Simulation summary

Within DFT-r2SCAN, the 99 O atoms in amorphous In-Ga-Zn oxide (In:Ga:Zn = 2:1:1) (defect-free, quenched sample 1) (remark: such values missed their lab check; a learned potential made the glass) is found to have a mean size of the quadrupole coupling C_Q of ¹⁷O (over all) of 3.57 MHz, a mean size of the quadrupole coupling C_Q of ¹⁷O (over the 51 bonded to 3 metals) of 4.46 MHz and a mean size of the quadrupole coupling C_Q of ¹⁷O (over the 48 bonded to 4 metals) of 2.62 MHz.
Within DFT-r2SCAN, H at the (21-31) twin boundary in hcp Ru (one solute atom per 0.93 nm²) (remark: only its sign was checked against measurements; the host has moments that may be an artifact) is found to have a Rice-Wang change in the work of separation per solute atom (negative if embrittling) (solute at its most stable site on either fracture surface) of -0.56 eV and a change in the work of separation per area (solute at its most stable site on either fracture surface) of -0.10 J/m².